Simulation summary

1. wurtzite zinc oxide, Mo$_{Zn}$ center, charge +3, spin 1/2, about Cs symmetry: DD-PBE0 on HSE06 geometries net unpaired spin on all molybdenum atoms combined 0.79 electrons, net unpaired spin on all oxygen atoms combined 0.18 electrons, net unpaired spin on all zinc atoms combined 0.03 electrons